Computed values

- UGa2O6 (space group P-31m): r2SCAN+U bulk modulus 214 GPa
- Cd3MnTe4 (space group Pmm2), (122) surface: DFT (r2SCAN) surface energy 0.30 J/m²
- NaFeF3 (space group Pnma): Boltzmann equation in r2SCAN+U mean width of the phonons, as a share of their frequency, in r2SCAN+U at 300 K 8.4 %
- Sn2Na2Se5 (space group Pbca), temperature: 300: Boltzmann equation in PBEsol mean width of the phonons, as a share of their frequency, at 300 K by the Boltzmann equation in PBEsol 10.27 %